Simulation summary

According to rVV10, Zr₄TeSe₇ [P3m1] has a GH of 21.02 GPa, an E_VRH of 52.03 GPa, an ω_max(Γ) of the simulation cell of 237.5 1/cm, a formation energy referenced to the P-3m1 phases of ZrTe₂ and ZrSe₂ of 5.376 meV per atom and a Poisson's ratio (Hill) of 0.238.